Q: What does r²SCAN give for WVSe2Te2 (P-6m2) (remark: doubtful: it includes the strain energy of another functional's geometry)?
A: The formation energy per atom is -0.47 eV atom⁻¹.

Task: estimate the GGA-PBEsol result for orthorhombic Ca2Zr2Se3Te3 (Amm2).
Answer: cell volume per atom 30.0 A^3/atom

Q: What does HSE06@PBE give for monoclinic MgZnSi2N4 (Pc) (+1.8% shear, axes [010] and [001])?
A: The calculated smallest direct gap is 5.271 eV.

Q: What does GGA-PBE give for orthorhombic LiH2OCl (Cmcm) (-0.75% (100) biaxial strain)?
A: The maximum distance from Li to its first-shell neighbors is 2.053 Å and the relative change in the (100) interplanar spacing is 0.492 %.